Within HSE06, tetragonal CaCu3Si [I4mm] is found to have a volume of 16.8 Å^3/atom.
orthorhombic AlAs3BIn [Pmn21] was studied in HSE03, where its computed energy band gap equals 0.89 eV.
Zr2AgAuZn2 [P-6m2] (at 5 GPa) was studied in r²SCAN, where its volume equals 17.0 Å^3/atom.
monoclinic AsCu2PPt2S4 [Cm] (at 12 GPa) was studied in r²SCAN, where its longest center-to-vertex distance in the Cu coordination polyhedron equals 2.212 Å and its relative change in volume ΔV/V0 equals -7.657 %.
monoclinic FeMo2NiTa2 [C2/m] was studied in r²SCAN, where its average bond length from Mo to its 6 closest atoms equals 2.493 Å.
tetragonal NiPt2Ta [I4/mmm] was studied in EAM (force field) (remark: doubtful: it relaxed to a cell whose proportions differ from the given one's by over 8%), where its Voigt–Reuss–Hill shear modulus equals 49.92 GPa, its Hill-averaged Young's modulus equals 138.9 GPa, its C11 equals 256.8 GPa, its C12 equals 226.4 GPa, its C13 equals 187.3 GPa and its C33 equals 227.5 GPa.
orthorhombic HfNTi2 [Cmmm] was studied in PET-OMAD-S (machine-learned potential), where its Voigt–Reuss–Hill shear modulus equals 70.04 GPa, its Hill-averaged Young's modulus equals 178.8 GPa, its polycrystalline Poisson's ratio ν (Hill average) equals 0.276, its longitudinal sound velocity vl (polycrystalline) equals 5.217 km/s, its shear sound speed (polycrystalline) equals 2.900 km/s and its Debye temperature derived from elastic moduli equals 395.5 K.
Within MACE-MPA-0 (machine-learned potential), tetragonal Ag2AsCuTe4 [I-4] is found to have a Voigt–Reuss–Hill shear modulus of 9.04 GPa, a Hill-averaged Young's modulus of 25.08 GPa, a C11 of 47.29 GPa, a C12 of 35.39 GPa, a C13 of 32.24 GPa and a C33 of 41.28 GPa.